Calculated properties

When Lu2TeSeH2 (#187) is calculated with DFT-LDA, the atomic volume is 16 Å^3/atom. We ran DFT (PBEsol) on intermetallic Ba2Y2Zn3Ag5 (#1) and found that its atomic volume is 23 Å^3/atom. When intermetallic Nb4InGa (#12) is calculated with DFT (PBEsol), the atomic volume is 18 Å^3/atom. We ran r2SCAN+SOC on intermetallic Pt2CuAl (#123) and found that its atomic volume is 14 Å^3/atom. We ran AM05 on Na2TlPBr6 (#148) and found that its atomic volume is 34 Å^3/atom. When K2RbScI6 (potassium rubidium scandium iodide) (#146) is calculated with r2SCAN0, the atomic volume is 47 Å^3/atom. We ran DFT (r2SCAN) on RbBr2 (C2/m) and found that its atomic volume is 41 Å^3/atom. When intermetallic Ba2Ag (#139) is calculated with BLYP (remark: doubtful: it relaxed to a cell whose proportions differ from the given one's by over 8%), the atomic volume is 43 Å^3/atom.